| formula | symmetry | system | functional | result |
|---|---|---|---|---|
| monoclinic Mo1 Pt4 W1 | #12 | biaxially strained by +1.6% in the (100) plane | vdW-DF-C09 | density of electronic states g(E) within roughly 0.2 eV on either side of the Fermi level 0.597 states/eV per atom |
| Ta2Ni2AlIn | P-4m2 | on the lattice of Ta2Pt2AlIn | r2SCAN meta-GGA | compression modulus 83 GPa |